Simulation summary

At the HSE06 hybrid DFT level, substitutional Mo (Mo<sub>C</sub>) in cubic diamond (carbon) (charge -1, spin 1/2, about D2d symmetry, nucleus: Mo with 12 C at 1.86 to 2.59 Å, part of the defect and with the most spin) (remark: transition-metal guests' couplings missed their lab check; the orbital term is left out, and may be large) shows a smallest-magnitude principal value of the ⁹⁵Mo hyperfine tensor of 0.12 MHz, a ⁹⁵Mo principal hyperfine coupling constant of intermediate magnitude of 70.5 MHz, a ⁹⁵Mo principal hyperfine coupling constant of largest magnitude of 70.5 MHz and a ⁹⁵Mo isotropic HFCC due to spin polarization of the core electrons of 13.1 MHz.